## ordered Cs0.5Rb0.5CuS2 [Amm2], m/n superlattice, m = 1, n = 1
DFT-r2SCAN results
mean bond length at the Rb site for 8-fold coordination: 3.580 Å